Computed values

Formula; Symmetry; Case; experiment; Theory; Remark; Result
Mg1 Ru2 V1; P4/mmm; -; -; HSE; -; calculated VBM–CBM gap 0.00 eV
CdAs2; I4122; -; -; PET-OMAD-S (machine-learned potential); -; "average lattice thermal conductivity at 300 K 2.357 W/(m·K); phonon thermal conductivity perpendicular to the c-axis at 300 K 1.723 W/(m·K); lattice thermal conductivity in the c direction at 300 K 3.624 W/(m·K); Tr(κL)/3 at 300 K with zero isotopic mass variance 2.368 W/(m·K)"
burnt lime; P4_2/mnm; -; CaO (NaCl structure, Fm-3m): smallest direct gap = 6.88 eV (2 K, at X); B3LYP; -; calculated lowest direct bandgap 4.944 eV
Al1 Sn1 Ti4; C2/m; -; -; HSE12s; -; density of electronic states g(E) within roughly 0.2 eV on either side of the Fermi level 0.445 states/eV per atom
Mg2PN3; Cmc21; +2% biaxial strain in the (100) plane, other dimensions held; -; GGA-PBEsol; -; calculated lowest direct bandgap 4.192 eV
Ni2 Pd1 Sn4; R-3m; at 8 gigapascals; -; HSE; -; mean atomic volume 17.8 A^3/atom
Cd1 In2 Pt2 Sc1; P-4m2; -; -; GGA-PBEsol; -; frequency of the lowest Γ-point optical mode (negative values denote imaginary frequencies) 74.12 cm^-1
ordered Al2Se0.5S2.5; Cm; -; -; r²SCAN+D4; doubtful; me* 0.41 m₀
Mn1 S4 Sn1; P2/m; +3% shear deformation between [010] and [001]; -; r²SCAN+rVV10; -; "density of electronic states g(E) within roughly 0.2 eV on either side of the Fermi level 0.045 states/eV per atom; spin polarization around the Fermi energy 34.15 %; maximum site-projected spin moment 3.202 Bohr magnetons; elastic strain energy 3.038 meV atom⁻¹; shear stress 1.570 GPa"
Ba1 C4 Mg1; Cmmm; -; -; PET-MAD-S 1.6 (machine-learned potential); -; frequency of the lowest Γ-point optical mode (negative values denote imaginary frequencies) -242.2 cm^-1
Rh1 Ru1; P4/mmm; -; -; HSE; -; density of electronic states g(E) within roughly 0.4 eV on either side of the Fermi level 0.790 states/eV per atom
ordered CdBeS1.5Se0.5; R3m; uniaxially strained by -1% along [1-100]; -; r²SCAN+rVV10; -; "elastic strain energy 0.452 meV atom⁻¹; uniaxial stress σ (positive in tension) -0.719 GPa"
Cu1 Mg1 Ti1 Zn1; F-43m; -; -; SevenNet-l3i5 (machine-learned potential); -; heat of formation -0.11 eV/atom
C1 N1 Nb2 Ta2; P3m1; +2% (11-20) biaxial strain; -; GGA-PBEsol; -; mean atomic volume 13.9 A^3/atom
Ti3Mo3Sb2; R32; -; -; PBEsol+DMFT; -; "maximum PM-phase persistent d-shell moment 0.100 Bohr magnetons; largest instantaneous d-shell magnetic moment 1.759 Bohr magnetons; quasiparticle mass renormalization 1.147"
Rb1 S1 Tl1; R3m; -; -; MS0; -; mean atomic volume 34.9 A^3/atom